Computed values

CFeHf3 in Cmcm by r²SCAN → ⟨V_Bader⟩(Hf) 15.3 Å3, ⟨V_Bader⟩(Fe) 22.1 Å3, ⟨V_Bader⟩(C) 13.9 Å3
K3NaCu2P2 in Pm by r²SCAN → computed smallest direct gap 1.38 eV
La2Se3 in Pnma by r2SCAN+rVV10 → elastic constant C44 38.8 GPa, elastic constant C55 36.3 GPa, elastic constant C66 33.2 GPa
LaOsSi3 in I4mm by r²SCAN → ħω_p 4.14 eV, rms band velocity at the Fermi level 5.60 ×10⁵ m/s, figure of merit ρ0λ 17.6 ×10⁻¹⁶ Ω m², minimum plasma frequency 3.66 eV, ħω_p (max) 4.98 eV, ρλ product along the best axis 12.3 ×10⁻¹⁶ Ω m²
B4CeO12V3 in R32 by r2SCAN+U → Vzz at the V nucleus 7.96 ×10²¹ V/m², EFG asymmetry (V) 0.30, V quadrupolar coupling magnitude 10.0 MHz, highest nuclear quadrupole resonance frequency of vanadium 2.13 MHz
NaIrCl6 in C2/c by r2SCAN+rVV10 → cell volume per atom 23 A^3/atom
LaMgPd2Si2 in P-3m1 by r²SCAN → real part of the dielectric constant at a wavelength of 633 nm -1.9, Im(ε) at 633 nm 7.4
C2La2Te in C2/c by r²SCAN → real part of the dielectric constant at a wavelength of 633 nm 3.0, Im(ε) at 633 nm 8.8